DFT results

Within r²SCAN+rVV10, Mg<sub>2</sub>Sr<sub>2</sub>Sb<sub>3</sub> (C2/m, monoclinic) is found to have a hole mass (along b) of 0.19 m_e, a hole mass (at 17° from c) of 0.79 m_e and a hole mass (at 17° from the normal to the bc plane) of 3.2 m_e.
Within r2SCAN, ScMgCuSe<sub>3</sub> (P2<sub>1</sub>/m, monoclinic) is found to have an elastic constant (C44) of 13.2 GPa, an elastic constant (C55) of 32.0 GPa, an elastic constant (C66) of 4.8 GPa, an elastic constant (C15) of -1.8 GPa, an elastic constant (C25) of -0.9 GPa and an elastic constant (C35) of 0.3 GPa.
Ag<sub>2</sub>PdF (P4/mmm, tetragonal) was studied in r2SCAN, where its states at the Fermi level per eV per atom of its element (Pd 4d) equals 0.46, its states at the Fermi level per eV per atom of its element (Ag 4d) equals 0.045 and its states at the Fermi level per eV per atom of its element (F 2p) equals 0.039.
Within r²SCAN+rVV10, Ca2Ge2Bi (P4/mbm) is found to have a plasma frequency of 3.79 eV, a rms Fermi velocity of 8.33 ×10⁵ m/s, a resistivity times mean free path of 29.5 ×10⁻¹⁶ Ω m², a lowest plasma frequency of 3.49 eV, a highest plasma frequency of 4.34 eV and a resistivity times mean free path along best axis of 20.0 ×10⁻¹⁶ Ω m².
Within r2SCAN, GaBO<sub>3</sub> (gallium orthoborate) (Pnma, orthorhombic) is found to have a quadrupole coupling size (B) of 2.97 MHz and a highest NQR line (B) of 1.49 MHz.
SnB<sub>2</sub>O<sub>3</sub>F<sub>2</sub> (P31m, trigonal) was studied in r2SCAN, where its field gradient Vzz (O) equals -9.36 ×10²¹ V/m², its field gradient's asymmetry (O) equals 0.70, its quadrupole coupling size (O) equals 5.79 MHz, its highest NQR line (O) equals 1.61 MHz, its field gradient Vzz (F) equals 15.2 ×10²¹ V/m² and its field gradient's asymmetry (F) equals 0.00.
BiErBa<sub>2</sub>O<sub>6</sub> (C2/m, monoclinic) was studied in r²SCAN shifted to the HSE06 gap, where its refractive index at long wavelengths equals 2.03, its electronic permittivity equals 4.11, its refractive index at 589 nm equals 2.08, its birefringence at long wavelengths equals 0.011, its birefringence at 589 nm equals 0.012 and its Abbe number equals 26.
Within r2SCAN, ZrTi6Ge4 (R-3m) is found to have a mean Bader basin volume (Zr) of 15.8 Å³, a mean Bader basin volume (Ti) of 12.2 Å³ and a mean Bader basin volume (Ge) of 23.5 Å³.